Computed values

Crystal	Space group	System	Theory	κ_ph [W m-1 K-1]	Lattice thermal conductivity without isotope scattering [W m-1 K-1]	Phonon thermal conductivity κ_ph in grains of size 100 nm [W m-1 K-1]	Lattice thermal diffusivity [mm²/s]	Volumetric heat capacity at constant volume [MJ/(m³ K)]	C_v-weighted anharmonic phonon linewidth as % of frequency
AlPS4	I222	at 600 K	r2SCAN+rVV10	3.0	3.0	2.6	1.9	1.61	6.5